DFT-r2SCAN gives rhombohedral RuZrNbN2 [R3m] a mass density of 8.344 g/cm³, an average nearest-neighbor distance of 2.142 Å, a unit-cell parameter a of 3.135 Å, a c lattice constant of 21.98 Å and an average distance from the Ru site to its 3 nearest neighbors of 2.019 Å. DFT-r2SCAN predicts that Y6WSe12 [R-3] has a mass density of 5.462 g/cm³, an average nearest-neighbor distance of 2.680 Å, a unit-cell parameter a of 12.25 Å, a c lattice constant of 11.68 Å and a d_avg (Se site to first-shell neighbours) of 2.788 Å. DFT-r2SCAN predicts that trigonal Zr4Nb5 [P-3m1] has a mass density of 7.615 g/cm³, an average nearest-neighbor distance of 2.644 Å, a unit-cell parameter a of 5.046 Å, a c lattice constant of 8.203 Å and an average distance from the Zr site to its 8 nearest neighbors of 2.997 Å. DFT-r2SCAN gives trigonal Hf6GeAs2 [P3] a mass density of 12.51 g/cm³, an average nearest-neighbor distance of 2.748 Å, a unit-cell parameter a of 7.223 Å and a c lattice constant of 7.598 Å. DFT-r2SCAN gives orthorhombic LuGe3 [Cmcm] a mass density of 8.322 g/cm³, an average nearest-neighbor distance of 2.599 Å, a unit-cell parameter a of 3.958 Å, a unit-cell parameter b of 20.51 Å, a c lattice constant of 3.862 Å and an average distance from the Lu site to its 10 nearest neighbors of 2.975 Å. r2SCAN+D3(BJ) gives trigonal NbMo2S3Se3 [P3m1] a mass density of 5.844 g/cm³, an average nearest-neighbor distance of 2.467 Å, a unit-cell parameter a of 3.289 Å, a c lattice constant of 18.74 Å and an average distance from the Mo site to its 6 nearest neighbors of 2.475 Å. DFT-r2SCAN gives rhombohedral MgZn4S3Se2 [R3m] a mass density of 4.184 g/cm³, an average nearest-neighbor distance of 2.380 Å, a unit-cell parameter a of 3.927 Å, a c lattice constant of 48.15 Å and an average distance from the Zn site to its 4 nearest neighbors of 2.401 Å. DFT-PBEsol predicts that tetragonal ScMn3Au12 [P4/mmm] (remark: not the ground state) has a mass density of 15.92 g/cm³, an average nearest-neighbor distance of 2.854 Å, a unit-cell parameter a of 4.070 Å, a c lattice constant of 16.20 Å and an average distance from the Au site to its 12 nearest neighbors of 2.874 Å. DFT-PBEsol gives GdCoAl5 [P4/mmm] a mass density of 4.919 g/cm³, an average nearest-neighbor distance of 2.591 Å, a unit-cell parameter a of 4.166 Å, a c lattice constant of 6.828 Å and a d_avg (Al site to first-shell neighbours) of 2.862 Å. DFT-HSE06 predicts that Hg2Pb2SSe3 [P3m1] has a mass density of 6.763 g/cm³, an average nearest-neighbor distance of 2.737 Å, a unit-cell parameter a of 4.391 Å, a c lattice constant of 15.95 Å and an average distance from the Hg site to its 4 nearest neighbors of 2.674 Å. DFT-r2SCAN predicts that orthorhombic BaSr3Mg4Bi4S2 [Amm2] has a mass density of 5.528 g/cm³, an average nearest-neighbor distance of 2.834 Å, a unit-cell parameter a of 6.940 Å, a unit-cell parameter b of 6.943 Å, a c lattice constant of 17.42 Å and an average distance from the Mg site to its 2 nearest neighbors of 2.455 Å. DFT-PBEsol gives CaCd2AsSb [P3m1] a mass density of 5.956 g/cm³, an average nearest-neighbor distance of 2.839 Å, a unit-cell parameter a of 4.511 Å, a c lattice constant of 7.303 Å and a d_avg (Cd site to first-shell neighbours) of 2.925 Å.